| Crystal | Case | Theory | Remark | Gallium-71 quadrupolar coupling C_Q [MHz] |
|---|---|---|---|---|
| a-InGaZnO4 (cooling rate 270 K/ps) | Ga atom (bonded to 4 O; 3.24 Å from the defect) at an O vacancy (charge 0; the missing O was bonded to 2 In and 1 Zn; nearest metals Zn at 1.7 Å, In at 1.8 Å, In at 2.3 Å, Ga at 3.2 Å and Ga at 3.2 Å) | HSE06 on r2SCAN geometries | such values missed their lab check; a learned potential made the glass | 22.7 |